scalar-relativistic MP2 gives a free pair of neutral silicon and potassium atoms (energies in the center-of-mass system, classical scattering by the repulsive branch of the lowest state identified) (remark: not checked against measurements) an elastic momentum-transfer cross section Q$_{m}$ at 100 eV of 3.41 Å², an elastic momentum-transfer cross section Q$_{m}$ at 300 eV of 1.83 Å², an elastic momentum-transfer cross section Q$_{m}$ at 1000 eV of 0.781 Å² and an elastic momentum-transfer cross section Q$_{m}$ at 3000 eV of 0.334 Å².
HSE06-D3//r²SCAN+rVV10 predicts that atomic H adsorbed on fluorinated monoclinic ZrO2(-111), with 18.0 F per nm² (at an adsorbate coverage of 0.75 per square nanometre) (remark: not checked against measurements; the surface is metastable, as it has a lower form; a bond of the surface opens) has a ΔE$_{ads}$ (negative means binding) of -1.11 eV and an adsorption energy per half H$_{2}$ molecule consumed, free H$_{2}$ as reference of 1.16 eV.
DLPNO-CCSD(T)/CBS//B3LYP-D4 plus ωB97M-V/SMD solvation predicts that the aqueous cleavage of the Si-O bond of Si(OH)F2-OSiH3 (a cluster model of SiO2) by water (helped by H3PO4) (3 further explicit waters, etchant at 1 mol/L, associative path) (remark: this method missed its lab check; in ωB97M-V/SMD it lies below a neighboring minimum, so is no barrier from that side) has a free energy of the third activated complex (H transfer) relative to the sum of the individual reactant free energies at 25 °C of 52.7 kJ/mol.
r²SCAN ΔSCF on r²SCAN+rVV10 geometries predicts that a C atom (bonded to 2 C and O) of intact adsorbed hexafluoroacetylacetone (enol) on O/TiN(111) (1 ML in bulk-continuation N sites, 1/3 of the O present as OH) (surface concentration Γ = 1.08 nm⁻²) (remark: its lab check passed, but had no case like this; an idealized termination; a bond of the surface opens) has a C 1s BE (vs. E$_{F}$, one-point calibration to experiment) of 286.12 eV.
transition-state theory on HSE06-D3(BJ)//r²SCAN+rVV10 gives the reaction Hf(NMe2)4 → Hf(NMe2)3* + NMe2* (Hf(NMe2)4 = tetrakis(dimethylamido)hafnium) at a full inhibitor layer of butanethiol (bound by BuSH + OH* → C4H9S* + H2O; 4.1 per nm²), less one molecule per cell, on amorphous MoO$_{3}$ surface bearing 4.1 OH groups per square nanometer, a model of the native oxide on Mo metal (1.46 nm² periodic slab, gas held at 10 Pa) (remark: not checked against measurements; from a constrained structure, not a true saddle; in the adsorbed product the ligand only bridges to the surface; one patch of a glass that a learned potential made; the product can fall back, so it assumes a further step that takes 1 s; with estimated vibrations) a log10 of net reaction events per site per second at 150 °C, disregarding competing reactions of -12.2, a log10 of net reaction events per site per second at 250 °C, disregarding competing reactions of -13.0 and a log10 of net reaction events per site per second at 350 °C, disregarding competing reactions of -13.5.
CCSD(T)//ωB97X-D3(BJ) predicts that the gas-phase dissociative ionization e⁻ + FeH2 → FeH + H⁺ + 2 e⁻ (remark: not checked against measurements; spin-contaminated) has a thermochemical threshold E$_{th}$(0 K) of 16.60 eV.
RPBE + defect scattering theory predicts that Al$_{Si}$ in ruthenium monosilicide (Pm$\bar{3}$m, cubic) (remark: not checked against measurements; may not be converged with the cell's size) has a dρ_0/dc (c → 0) of 0.623 μΩ cm per at.%.
LAK on r²SCAN geometries predicts that a Zn atom (neighbours O at 1.97, 1.99 and 2.07 Å; H at 1.63 Å; nearest metal Zn at 2.91 Å; 1.63 Å from the defect) at an O vacancy holding two H (charge +2; as one H on metal and a hydroxyl; the missing O was bonded to 2 In and 2 Zn; nearest metals Zn at 1.7 Å, Zn at 1.9 Å, In at 2.9 Å, In at 3.4 Å and Ga at 3.5 Å) in amorphous InGaZnO4 (cooled at 270 K/ps) (remark: such values missed their lab check; a learned potential made the glass; includes a lasting rearrangement of the glass) has a C_Q(⁶⁷Zn) of -18.5 MHz and a quadrupolar asymmetry of 0.84.